Computed values

Formula	Space group	Case	Method	Remark	Result
CH3CHCH adsorbed on Mo(321)	-	-	rev-vdW-DF2	some starts fell apart, so it may be short-lived	q_ads (Bader) -1.10 e; work-function difference between the surface with and without the adsorbate, one adsorbate per 1.11 nm² -0.38 eV; maximum harmonic vibrational wavenumber of the adsorbate 3025 1/cm
second transition state in the aqueous cleavage of the Si-N bond of SiF3-NH2 (a cluster model of silicon nitride) by HF with H3O⁺	-	3 further explicit waters, etchant at 1 mol/L, its parts already together, associative path; at this point: Si-O forms	B3LYP-D4/C-PCM	-	r(Si–N_leaving) 1.911 angstrom; magnitude of the imaginary vibrational frequency 47 1/cm; length of the forming Si–O bond 2.966 angstrom; bond angle between the attacking and departing groups 81 degrees
AlN	-	phosphorus on the aluminum site	r2SCAN	-	QTAIM charge of the P atom with the defect in the +2 charge state 3.47 e; QTAIM charge of the P atom with the defect in the 0 charge state 1.93 e; QTAIM charge of the P atom with the defect in the -2 charge state 0.42 e
P-4m2 phase of Si3Ge with antimony substituted for 2.08% of its germanium atoms (2.5×10²⁰ dopants per cm³)	-	non-SOC calculation, ordered alloy host at its undoped r2SCAN lattice constants, periodic neutral impurity array	TASK on r2SCAN geometries	not checked against measurements	theoretical E_C − E_V of the undoped host 0.756 eV
otherwise H-covered 4H-SiC(0001)	-	reaction BH2* → BH* + H* (decomposition of an adsorbed fragment; the group's H moves to a surface Si atom that is two bonds from its site) at two neighbouring top atoms (Si-BH2 and bare Si), 0.98 nm² cell	transition-state theory on ωB97M-V//r2SCAN+rVV10	r2SCAN+rVV10 missed its lab check on barriers	log10 k (k in s⁻¹) at 1100 °C 10.2; log10 k (k in s⁻¹) at 1350 °C 10.5; log10 k (k in s⁻¹) at 1600 °C 10.8
a-In-Ga-O (cation ratio In:Ga = 2:1)	-	H atom (neighbours Ga at 1.60 Å (which has 3 O), Ga at 2.05 Å (4 O); nearest O at 2.52 and 2.69 Å) at an O vacancy holding one H (charge 0; as H on metal; the missing O was bonded to 2 In and 2 Ga; nearest metals Ga at 1.9 Å, Ga at 2.1 Å, In at 2.2 Å, In at 2.6 Å and Ga at 3.4 Å)	r2SCAN	not checked against measurements; a learned potential made the glass; it may ionize in a larger cell; this form is never the stable one in HSE06	isotropic hyperfine constant A_iso of ¹H 34.5 MHz; smallest-magnitude principal value of the ¹H hyperfine tensor 27.3 MHz; ¹H hyperfine coupling tensor principal component (intermediate in magnitude) 28.1 MHz; ¹H hyperfine coupling tensor principal component (largest in magnitude) 47.9 MHz
bare Cu(111) versus hydroxylated monoclinic ZrO2(-111), with 4.5 bridging OH per nm²	-	initial uptake of tetrakis(dimethylamido)zirconium with no inhibitor, precursor at 10 Pa	transition-state theory on optB88-vdW//r2SCAN+rVV10 (no better than guessing on published processes)	r2SCAN+rVV10 missed its lab check on sticking probabilities; first steps on ideal surfaces, not a film's selectivity; this approach missed its lab check on selectivity; uptake on Cu(111) may be too high; uptake on ZrO2 may be too high	log10 of the ratio of the uptake rate on Cu(111) to that on ZrO2 at 150 °C 0.0; log10 of the ratio of the uptake rate on Cu(111) to that on ZrO2 at 250 °C -0.1; log10 of the ratio of the uptake rate on Cu(111) to that on ZrO2 at 350 °C -0.9
α-cristobalite SiO2(101) with 4.9 single silanols per nm²	-	etch step (*O)Si(OH)3 + HF(g) → *OH + SiF(OH)3(g) (HF breaking the last Si-O back bond; once the site has reacted with 2 H2O), 1.63 nm² cell	HSE06-D3(BJ)//r2SCAN+rVV10 with a CCSD(T) cluster correction	not checked against measurements	E_ads of the reactant (negative if bound) -0.69 eV; overall reaction energy (isolated reactants to isolated products) 0.40 eV; energy of the adsorbed products relative to the separated reactants -0.79 eV; desorption energy E_des of the volatile product 1.18 eV
Si(100)-(2×1) with one NH2 and one H coadsorbed on each dimer in a non-alternating arrangement along the row	-	Al atom (bonded to 3 Cl, and to N of the surface) of intact adsorbed AlCl3, surface coverage 0.85 nm⁻²	r2SCAN on r2SCAN+rVV10 geometries	-	ground-state QTAIM charge of Al 2.39 e; final-state partial charge on Al from Bader analysis, including the charge of the core hole 2.60 e; Bader electrons gained by the adsorbate upon core-hole creation (overestimates the charge transfer) 0.21
a rearranged form of amorphous Al2O3 with F, after replacing 5.4 O per nm² by 2 F each	-	1.11 nm² cell	r2SCAN+rVV10	a rebuilt layer, which a real surface needn't reach; one patch of a glass that a learned potential made	ΔE_vac vs. the unmodified surface (referenced to the potential deep in the slab) -0.21 eV
low-density amorphous InGaZnO4 (5.24 g/cm³)	-	In atom (bonded to 6 O; 3.86 Å from the defect) at an O vacancy (charge 0; the missing O was bonded to 1 In, 2 Ga and 1 Zn; nearest metals Zn at 1.7 Å, Ga at 1.8 Å, Ga at 1.9 Å, In at 2.5 Å and Zn at 3.7 Å)	LAK on r2SCAN geometries	such values missed their lab check, which had only other elements; a learned potential made the glass	C_Q(¹¹⁵In) 293 MHz
Ge(111) with a full monolayer of H in on-top sites	-	band of the Ge-H stretch of GeH bonded to three Ge (one mode per cell) at the reacting site before the step Ge-H* + HfCl4 → Ge-HfCl3* + HCl, in-plane cell area of 1.2 nm²	r2SCAN+rVV10	-	harmonic frequency 2042 1/cm; band position with Morse anharmonic correction 1960 1/cm; harmonic frequency with H replaced by D 1454 1/cm
amorphous Al2O3 on an amorphous SiO2 substrate	-	O atom (bonded to 1 Si at 1.65 Å and 2 Al at 1.89 to 1.93 Å; 0.8 Å into the amorphous SiO2 from the interface) in a stack	PBEsol ΔSCF on HSE06 geometries	atoms' shifts narrowly missed their lab check; one small model of the interface; includes this model's interface dipole	O 1s binding energy shift relative to the average inside the amorphous Al2O3 0.40 eV; initial-state (IS) term of the O 1s core-level shift (CLS) with the mean line inside the amorphous Al2O3 taken as zero 0.22 eV; total minus initial-state O 1s core-level shift (both relative to the mean line inside the amorphous Al2O3) 0.18 eV
monoclinic Br2Pd	C2/c	-	RPBE//rev-vdW-DF2	not checked against measurements; counts from a falsely ferromagnetic state of an element; has imaginary modes	G_f at 200 °C vs. solid Pd and Br2 gas at 1 bar (harmonic) -0.059 eV atom⁻¹; G_f at 300 °C vs. solid Pd and Br2 gas at 1 bar (harmonic) -0.008 eV atom⁻¹; G_f at 400 °C vs. solid Pd and Br2 gas at 1 bar (harmonic) 0.042 eV atom⁻¹
polar Pca2₁ ZrO2 with cation-site fractions of 3.12% Gd and 3.12% Nb	-	at zero stress, single quasirandom Zr30GdNbO64 supercell without domain walls, tensor axes: 1 long axis, 3 along P (P = 0 in fluorite)	r2SCAN+rVV10	not checked against measurements	stiffness matrix element C44 86 GPa; stiffness matrix element C55 87 GPa; stiffness matrix element C66 124 GPa
gaseous BMe2(NCO)⁻	-	doublet, anion of: (isocyanato)dimethylborane	ωB97X-D3(BJ)	the ion is at best metastable	q_Hirshfeld(B) 0.12 e; Hirshfeld partial charge on each Me ligand -0.17 e; Hirshfeld charge on the isocyanato ligand -0.76 e; Hirshfeld spin population on the B atom 0.11; Hirshfeld spin population on each methyl ligand 0.03; Hirshfeld spin population on the isocyanato ligand 0.84
dissociative electron capture by NiI yielding Ni⁻ + I in the gas phase	-	-	PBE0-D3(BJ)//ωB97X-D3(BJ)	not checked against measurements; includes a large, rough spin-orbit shift	thermochemical threshold E_th(0 K) 1.85 eV
180° domain wall on (010) in ferroelectric orthorhombic Pca2_1 HfO2 with N substituted for O at the wall	-	with the tetragonal pattern kept and the polar layers in register, at -1% biaxial strain across the polar axis, charge -1, defect at (0.25, 0.75, 0.25) of the non-polar parent's cell, 3-fold O site, one defect per 53 Å² of wall, wall moving with oxygen staying in its cation tetrahedron	HSE06 on r2SCAN+rVV10 geometries	not checked against measurements; the wall slides freely from some places; uncorrected for its images' field, which can attract the wall	largest overall uphill energy for the domain wall to get past the defect, easier of the two directions 0.483 eV; largest overall uphill energy for the domain wall to get past the defect, harder of the two directions 0.485 eV
bcc W(110) surface with one Cl adatom per surface cell	-	periodic surface cell of 114 Å²	PBEsol + spin-orbit coupling + Boltzmann transport	the same calculation in r2SCAN missed its lab check	diffuse scattering fraction 1 - p (0 for specular scattering) 0.205; surface-scattering contribution to the resistivity–thickness product per surface, thick-film limit, averaged over current directions 3.24 μΩ cm nm; one surface's contribution to (ρ − ρ_0)d in a thick film with current along [001] 2.96 μΩ cm nm; one surface's contribution to (ρ − ρ_0)d in a thick film with current along [1-10] 3.53 μΩ cm nm; σ_diff per defect 15.7 Å²; defect contribution to resistivity times film thickness, relative to the clean surface and normalized to 1 defect/nm² 2.48 μΩ cm nm
rutile TiO2 with 2 Al_Ti and 1 V_O per 8-f.u. cell	-	min-energy config. found, (100) film, -1% biaxial strain, SG P1, ideal rutile axes, monodomain, 0 K, const. strain	PBEsol	the same calculation in r2SCAN+rVV10 missed its lab check; undoped rutile TiO2 comes out much too soft	smallest eigenvalue of the static dielectric tensor 28.1; intermediate principal static dielectric constant 29.8; maximum static dielectric eigenvalue ε_max 68.5
Sb–Hf pair (neutral atoms, isolated)	-	most stable electronic state found, plus sign indicates excess positive charge on the Hf side	scalar-relativistic r2SCAN	-	net electric dipole at a pair distance of 1.5 Å 0.58 D; net electric dipole at a pair distance of 1.6 Å 0.50 D; net electric dipole at a pair distance of 1.8 Å 1.91 D; net electric dipole at a pair distance of 2 Å 3.15 D; net electric dipole at a pair distance of 2.2 Å 3.94 D; net electric dipole at a pair distance of 2.4 Å 4.35 D
orthorhombic As2BaPd	Cmcm	geometry optimized at the r²SCAN level, axis convention c < a < b	HSE06 + Boltzmann transport with a constant mean free path	the same calculation in r2SCAN missed its lab check; may not be converged; so anisotropic that a polycrystal's value can lie far from the mean	apparent carrier concentration from the magnitude of the mean Hall coefficient at 295 K 1.42 ×10²² cm⁻³; Hall mobility μ_H at 295 K per nanometer of mean free path 1.84 cm²/Vs
the reaction CH2NH2* → CHNH2* + H* on Ni/Si-terminated NiSi(111)	-	-	harmonic transition-state theory on RPBE//rev-vdW-DF2	-	log10 of the forward rate constant in s⁻¹ at 200 °C 2.0; log10 of the forward rate constant in s⁻¹ at 300 °C 4.1; log10 of the forward rate constant in s⁻¹ at 400 °C 5.6; lg(k_rev/s⁻¹) at 300 °C, site-normalised, unit coverages 3.2
amorphous HfO2 with 6.7 OH/nm²	-	reaction O-H* + HfCl4 → O-HfCl3* + HCl at a full inhibitor layer of 2,2,6,6-tetramethyl-3,5-heptanedione (enol) (bound by Hthd + OH* → C11H19O2* + H2O; 1.7 per nm²), 1.19 nm² surface unit cell, gas-phase pressure of 10 Pa	transition-state theory on r2SCAN+rVV10	not checked against measurements; a surface atom is drawn up, over an unknown barrier; an unconfirmed saddle; one patch of a glass that a learned potential made; with estimated vibrations	lg(A/s⁻¹) for the forward reaction of the adsorbed reactant, T = 250 °C 11.4; lg(k/s⁻¹) for the reaction starting from the adsorbed state, 250 °C 2.4
adsorbate cyclo[CH2CH2CH2CHCH] on a NiAl(110) slab with Al and Ni both in the terminating layer	-	-	RPBE//rev-vdW-DF2	the same calculation in rev-vdW-DF2 missed its lab check	ΔE_ads (negative for stable adsorption) 0.21 eV; reaction energy of formation from gaseous CH4 and gaseous H2 5.58 eV
initially bare InP(110), after adsorbing 10.9 F per nm²	-	1.47 nm² cell	r2SCAN+rVV10	a rebuilt layer, which a real surface needn't reach; this method missed its lab check on level shifts	ΔE_vac vs. the unmodified surface (referenced to the potential deep in the slab) 0.76 eV
hydroxylated anatase TiO2(001) (4.7 nm⁻² terminal OH) with 4.7 nm⁻² adsorbed HF	-	surface area of 1.28 nm² per cell	r2SCAN+rVV10	a rebuilt layer, which a real surface needn't reach	⟨q_Bader⟩ before modification, lifted surface O bonded to 1 added H -1.17 e; post-modification mean Bader charge, lifted surface O bonded to 1 added H -1.22 e
unsupported 3-cation-layer (001) slab cleaved from ferroelectric o-ZrO2 (Pca21)	-	polar axis: c, supercell: 1×2, negative-to-positive face transfer: 1 O²⁻ per 53 Å²	r2SCAN+rVV10	not checked against measurements; it may have no barrier to the lower form; only metastable	average bond length d_avg of O coordinated to 2 metal atoms at the surface with positive polarization charge 1.98 angstrom; ⟨q_Bader⟩ of O_2c at the positive polar surface -1.24 e; average bond length d_avg of O coordinated to 4 metal atoms at the surface with positive polarization charge 2.23 angstrom; ⟨q_Bader⟩ of O_4c at the positive polar surface -1.36 e
tetragonal HfO4Si	I41/amd	antisite silicon on the hafnium sublattice, charge +2, spin 1, about C1 symmetry, nucleus: Si with 5 O at 1.70 to 1.91 Å and 1 Si at 2.52 Å, part of the defect, 2.68 Å from the atom with the most spin	PBEsol on HSE06 geometries	a lower, rearranged state exists	local spin population from Voronoi analysis -0.004 electrons
h-BN	P63/mmc	vanadium (V, which isn't a vacancy) on B's site	r2SCAN+rVV10 with HSE06 band edges	this method missed its lab check on levels	zero-phonon energy for electron capture at a centre of charge +1 3.28 eV; Franck–Condon relaxation energy on electron trapping by the +1 charge state 0.42 eV; mean phonon energy E_ph for capture of an electron by the +1 charge state 135 meV; Huang–Rhys factor S (lower bound, electron capture, q = +1) 3.1; classical electron capture barrier for charge state +1 4.85 eV; free-to-bound emission linewidth at 300 K (electron capture in charge state +1) 0.56 eV
shorted metal-ferroelectric-metal structure of Pca2_1 Hf0.5Zr0.5O2(111) with W-terminated WN(0001) as top and bottom electrodes	-	6 cation planes thick, ordered alloy, NiAs-type WN strained to fit the film, abrupt single-domain model, polarization counted from cubic fluorite, at the interface that the polarization points toward	r2SCAN+rVV10	not checked against measurements	interfacial O–W contact density (O in the film, W in the electrode) 11.0 per nm²; minimum O(film)–W(electrode) interatomic distance d_min 2.04 angstrom; average length of interfacial contacts between O atoms of the film and W atoms of the electrode 2.16 angstrom; interfacial Hf–W contact density (Hf in the film, W in the electrode) 15.5 per nm²; minimum Hf(film)–W(electrode) interatomic distance d_min 2.90 angstrom; average length of interfacial contacts between Hf atoms of the film and W atoms of the electrode 3.27 angstrom
a-InGaZnO (In:Ga:Zn = 1:1:2)	-	In atom (bonded to 5 O at 2.07 to 2.38 Å), no defects, quench #3	r2SCAN	such values missed their lab check, which had only other elements; a learned potential made the glass	C_Q(¹¹⁵In) 189 MHz; electric-field-gradient (EFG) asymmetry η 0.81